{"formula": "Mn-Co-Ni compound MnCoNi2", "sg": "#47", "case": "uniaxial strain ε = -1% along [001]", "xc": "CHGNet 0.3.0 (machine-learned potential)", "E(ε) − E(0) [meV/atom]": 0.511, "uniaxial normal stress (compression negative) [GPa]": -1.317}
{"formula": "mercury zinc sulfide HgZnS2", "sg": "#156", "xc": "PET-OMat-S (machine-learned potential)", "cell volume per atom [Å3/atom]": 23}